Simulation summary

WC gives RbPbRhF6 (space group F-43m) (at 4 GPa) a harmonic average of the effective mass of holes over crystal directions of 4.986 m_e.
PET-OMAD-S (machine-learned potential) predicts that intermetallic CaIrPb2 (space group Cmcm) (+2% biaxial strain in the (001) plane) has a volume per atom of 24.1 Å³ per atom.
r2SCAN gives the cobalt ruthenium hafnium silicide CoRuHf3Si4 (space group Cm) a calculated bandgap energy of 0.00 eV.
OFR2 gives the copper zirconium sulfide Cu4ZrS4 (space group I-42m) a harmonic average of the effective mass of holes over crystal directions of 1.677 m_e.
PET-OMat-S+D3(BJ) (machine-learned potential) predicts that y-YPS (+1% biaxial strain in the (001) plane) has an elastic strain energy of 1.790 meV per atom and a mean biaxial stress (tension positive) of 2.184 GPa.
rMS-RPBEl gives intermetallic Ti3Co2Cu (space group P4/mmm) (+1.5% shear strain between [001] and [100]) a DOS near EF (about ±0.2 eV) of 1.183 states/eV per atom.
PBEsol gives TaWIrPt5 (space group Amm2) a lowest zone-center optical phonon frequency (negative if imaginary) of 80.86 cm^-1.
HSE06 gives GeW4Se10 (space group P-3m1) (on the lattice of HfW4Se10) a DOS near EF (about ±0.4 eV) of 0.292 states/eV per atom.
r2SCAN+D4 gives As4Te3 (space group R-3m) (remark: doubtful: it includes the strain energy of another functional's geometry) a formation energy of 0.04 eV/atom.
r2SCAN+D3(BJ) predicts that the indium gallium oxide InGaO3 (space group Cmc21) (+2% biaxial strain in the (010) plane) has a me* of 0.22 m_e.
MS0 predicts that the lanthanum rhodium phosphide LaRh2P (space group Cmmm) has a DOS near EF (about ±0.2 eV) of 0.410 states/eV per atom.
PBEsol+SOC gives iron triiodide (FeI3) (space group C2/m) a largest single-site spin moment (m_max) of 3.430 Bohr magnetons and a largest magnitude of the atomic orbital moment μL of 0.164 Bohr magnetons.
PET-MAD-S 1.6 (machine-learned potential) gives intermetallic Ti3MoAl2 (space group Cmmm) (+3% biaxial strain in the (100) plane) an elastic strain energy of 20.12 meV per atom and a mean biaxial stress (tension positive) of 6.348 GPa.
GAM predicts that intermetallic Nd3Pt2In3 (space group P-62m) has a net spin moment of 1.44 μB/atom.
MACE-MPA-0+D3(BJ) (machine-learned potential) predicts that the lutetium aluminum hydride LuAlH6 (space group R-3m) (at 6 GPa) has a volume per atom of 7.2 Å³ per atom.
rVV10 predicts that carbon bisulfide (CS2) (space group P42/mnm) (at 0.5 GPa) has a lowest zone-center optical phonon frequency (negative if imaginary) of 65.22 cm^-1.
PBEsol gives the barium lanthanum selenide BaLa5Se8 (space group I-4) a DOS near EF (about ±0.4 eV) of 0.613 states/eV per atom, a modulus of rigidity (Hill average) of 34.37 GPa, an isotropic Young's modulus in the Voigt–Reuss–Hill (VRH) scheme of 88.03 GPa, a C11 of 120.9 GPa, a C12 of 40.58 GPa and a C13 of 38.01 GPa.
HSE06 predicts that intermetallic Pt2PdMn3 (space group P3m1) (spins ferromagnetic) (remark: doubtful) has a volume per atom of 16.0 Å³ per atom.
PET-MAD-S 1.6 (machine-learned potential) gives the titanium niobium vanadium nitride TiNbV2N4 (space group P4/mmm) a volume per atom of 9.5 Å³ per atom.
PBEsol predicts that Sn3C4Si3 (space group Imm2) has a DOS near EF (about ±0.2 eV) of 0.218 states/eV per atom.
r2SCAN predicts that tin(IV) oxide (SnO2) (space group Fd-3m) (+3% shear strain between [110] and [001]) (remark: doubtful) has a harmonic average of the effective mass of holes over crystal directions of 3.397 m_e.
SevenNet-0 (machine-learned potential) gives intermetallic Ca2LaAg2Al7 (space group R-3m) a formation energy of -0.39 eV/atom.
optB88-vdW gives TaPt2Se3Te3 (space group Cm) (remark: doubtful: it includes the strain energy of another functional's geometry) a formation energy of -0.30 eV/atom.
r2SCAN gives Ba2O6PbTe (space group C2/m) a harmonic average of the effective mass of holes over crystal directions of 0.820 m_e.
PET-OMat-S (machine-learned potential) gives the titanium cobalt nickel germanide TiCoNi2Ge2 (space group P4mm) (remark: doubtful: the cell is unstable against strain in DFT) an incompressibility of 141 GPa.
PBEsol+SOC predicts that Rh2AuGe (space group Fm-3m) (on the lattice of Rh2CuGe) has a DOS near EF (about ±0.2 eV) of 0.484 states/eV per atom, an average Fermi velocity of 4.119 10⁵ m/s, a modulus of rigidity (Hill average) of 41.78 GPa, an isotropic Young's modulus in the Voigt–Reuss–Hill (VRH) scheme of 121.0 GPa, a C11 of 436.0 GPa and a C12 of 368.8 GPa.
LDA (VWN) gives S2Se2VZr (space group P-3m1) a net spin moment of 0.15 μB/atom.
rVV10 gives the magnesium cadmium chloride MgCdCl2 (space group R-3m) a formation energy of -1.43 eV/atom.
PBEsol predicts that MgCuZn2O4 (space group I-42m) has a volume per atom of 11.8 Å³ per atom.
AM05 predicts that CdMg4Se3Te2 (space group Cm) has a formation energy of -0.93 eV/atom.
PBEsol gives MnNa2Se4Si (space group P-4) (+1% biaxial strain in the (100) plane, other dimensions held) a largest single-site spin moment (m_max) of 4.045 Bohr magnetons, an elastic strain energy of 0.738 meV per atom and a mean biaxial stress (tension positive) of 0.634 GPa.
r2SCAN+rVV10 gives intermetallic Mn3Ga (space group P63/mmc) (remark: doubtful) a volume per atom of 14.1 Å³ per atom.